Calculations on a slab cut parallel to the (112̄0) plane of nickel monoselenide (approx. thickness 10 Å, Te instead of the outermost Se) with PBEsol yield a work function Φ of 4.59 eV.
With r2SCAN, we obtain for the neutral Ga vacancy (V_Ga) in a sheet of nickel thiogallate (28 atoms per supercell) (remark: doubtful) a work function Φ of 6.58 eV.
Experiment gives VO2 (P21/c) a work function of 4.81 eV. Calculations on the (010) surface of vanadium(IV) oxide (Pnma) (film thickness 5.7 Å) with PBEsol yield a work function Φ of 4.77 eV.
Calculations on a slab cut parallel to the (001) plane of SrLaI₄ (approx. thickness 9 Å, P instead of the outermost I) with PBE yield a work function Φ of 4.29 eV.
With LDA, we obtain for the (010) surface of VW (Cmmm) (film thickness 8.8 Å) a work function Φ of 5.04 eV.
With r2SCAN, we obtain for the (100) surface of LaCu2Sn2 (P4/nmm) (4.5 Å film) a work function Φ of 4.12 eV.
As measured, Ga (Cmce) has a work function of 4.12 eV (photoelectric). With BLYP, we obtain for the (100) surface of elemental gallium (Cmce) (film thickness 4.5 Å) a work function Φ of 3.79 eV.
With PBEsol, we obtain for the (0001) surface of TaNb2Ru9 (P-3m1) (20.0 Å film) a work function Φ of 4.79 eV.
Calculations on the (101̄0) surface of Tl₃InGa₂C₃ (P6̄2m) (film thickness 10.7 Å) with PBEsol yield a work function Φ of 3.67 eV.
With optB88-vdW, we obtain for a two-dimensional crystal of HfSeTe (P3m1) (number of layers: 4) (remark: doubtful) a work function Φ of 4.92 eV.
Calculations on the (100) surface of D022 NbPd₃ (film thickness 5.8 Å) with PBEsol yield a work function Φ of 4.67 eV.
Calculations on a two-dimensional crystal of Y₂C₂IBr (Cm) (number of layers: 2) with LDA (remark: doubtful) yield a work function Φ of 4.62 eV.